{"compound": "tetragonal Ag6SiSO8", "space_group": "No. 141", "system": "niobium-for-silver substitution (5-fold site), 1 in 12", "method": "r2SCAN+D3(BJ)", "remark": "doubtful", "substitution energy E_sub [eV]": -1.9}